{"formula": "LuPt2Si", "sg": "Pnma", "xc": "r²SCAN", "maximum ρλ over the transport axes [×10⁻¹⁶ Ω m²]": 35.9}
{"formula": "Ti5GaAl2", "sg": "I4/mmm", "xc": "r²SCAN", "shear modulus [GPa]": 65.7, "modulus of elasticity [GPa]": 167, "Poisson's coefficient ν": 0.27, "mass per unit volume [g/cc]": 4.68, "bulk modulus under hydrostatic loading [GPa]": 121, "A^U": 1.6}
{"formula": "YCoGa2", "sg": "Cmmm", "xc": "r²SCAN", "average Bader charge of Y [e]": 1.71, "average Bader charge of Co [e]": -0.68, "average Bader charge of Ga [e]": -0.51}
{"formula": "monoclinic Tl2InPuBr6", "sg": "P21/c", "xc": "r2SCAN+U", "total magnetic moment per atom [μB per atom]": 0.50}
{"formula": "rhombohedral KNiP3O9", "sg": "R3", "xc": "r2SCAN+U", "shear modulus [GPa]": 36.3, "modulus of elasticity [GPa]": 84.0, "Poisson's coefficient ν": 0.16, "mass per unit volume [g/cc]": 2.70, "bulk modulus under hydrostatic loading [GPa]": 40.6, "A^U": 0.19}
{"formula": "rhombohedral ZnNi2WO6", "sg": "R3", "xc": "r2SCAN+U", "me* [m_e]": 4.80}
{"formula": "Rb3Ca2Br6F", "sg": "I4/mmm", "xc": "r2SCAN+rVV10 shifted to the HSE06 gap", "direct absorption onset at α = 1 μm⁻¹ [eV]": 5.57, "theoretical excess of the optical onset over the energy gap [eV]": 0.16, "direct absorption onset at α = 10 μm⁻¹ [eV]": 6.51, "direct-transition absorption coefficient α(589 nm) [per μm]": 0.00, "ideal solar conversion efficiency of a 0.5 micron thick PV cell without phonon-assisted absorption [%]": 0.0}
{"formula": "tetragonal Yb5Fe4Al17Si6", "sg": "P4/mmm", "xc": "r²SCAN", "logarithmic volume derivative of the magnetic moment": 19.3, "bulk modulus under hydrostatic loading [GPa]": 91.1}